Computed values

Crystal, Symmetry, Theory, Remark, Result, expt.
Al1 Nb1 O3, P-6m2, HSE, -, computed smallest direct gap 2.62 eV; computed energy gap including spin-orbit interaction 2.19 eV, -
As5 Sn2, C2/m, HSE, -, computed smallest direct gap 0.59 eV, -
Cu2 Ni1 O4 Zn1, P4122, HSEsol, -, computed smallest direct gap 3.41 eV; density 6.96 g cm⁻³; decomposition energy (negative if stable) 53 meV/atom, -
Ge3 K4 Pb1, P-4b2, HSE, -, computed smallest direct gap 1.32 eV, -
Ga1 Ir1 Se3, R3m, r2SCAN+D4, -, computed smallest direct gap 1.34 eV, -
TiO2-OI, Pbca, r2SCAN+U, -, computed smallest direct gap 2.77 eV, band gap 3.3 eV (brookite)
Cs2AgTaTe4, Fddd, HSE, -, computed smallest direct gap 1.97 eV; computed energy gap including spin-orbit interaction 1.68 eV, -
BaBi3Ge3As5O24, P3, HSE, -, computed smallest direct gap 4.18 eV; density 6.54 g cm⁻³; decomposition energy (negative if stable) 23 meV/atom, -
Au3 Gd1 O6, P-3, HSE, -, computed smallest direct gap 3.52 eV; computed energy gap including spin-orbit interaction 3.27 eV; density 10.27 g cm⁻³; decomposition energy (negative if stable) -13 meV/atom, -
Ge2 O1 Si6 Y1, R-3m, HSE, -, computed smallest direct gap 1.73 eV, -
Al1 C2 Li1 N4, I-42d, B3LYP, -, computed smallest direct gap 6.15 eV; density 1.82 g cm⁻³; decomposition energy (negative if stable) 43 meV/atom, -
Cu2 O5 Sr3, Immm, r2SCAN+U, -, computed smallest direct gap 1.71 eV, -
Cl3 Cs1 F1 Ga1 O3 S1, P1, HSE, -, computed smallest direct gap 6.25 eV, -
NaCaBiTi3O3F12, Cc, r2SCANh, -, computed smallest direct gap 5.03 eV; computed energy gap including spin-orbit interaction 4.83 eV; density 3.82 g cm⁻³; decomposition energy (negative if stable) 39 meV/atom, -
Hg1 O8 Sm1 W2, P-1, HSE, 4f levels left out, computed smallest direct gap 4.14 eV; computed energy gap including spin-orbit interaction 3.81 eV, -
Au1 Be1 Cu1 Ge1 Te4, I-4, HSE06+D3, -, computed smallest direct gap 1.18 eV; density 6.95 g cm⁻³; decomposition energy (negative if stable) 28 meV/atom, -